First-principles data

Cl6 Li2 V1 (space group R3̄), bands: r2scan by DFT (r2SCAN) -> width W of the frontier d bands 0.33 eV, strongest hopping in the frontier d bands 0.036 eV, spread of the frontier d orbitals' levels 0.02 eV